Calculated properties

| Crystal | Space group | System | Method | Remark | Base-10 logarithm of the mass-action constant for pair formation at 100 °C (dilute solution, concentrations per host atom) | Base-10 logarithm of the mass-action constant for pair formation at 400 °C (dilute solution, concentrations per host atom) |
|---|---|---|---|---|---|---|
| nickel monosilicide | Pnma | Ge-C pair (Ge on Si's site and C off-centre on a vacant Ni site), MnP prototype, 96 atoms in the defect-free supercell | PBEsol on rescaled r²SCAN geometries | not checked against measurements; may include binding to the vacancy beside C; only an order of magnitude, with no vibrational entropy | 2.7 | 1.8 |
| copper | Fm3̄m | Zr-Cl pair (Zr on Cu's site and Cl on Cu's site), 108-atom host supercell | PBEsol on rescaled r²SCAN geometries | not checked against measurements; only an order of magnitude, with no vibrational entropy | 5.6 | 3.6 |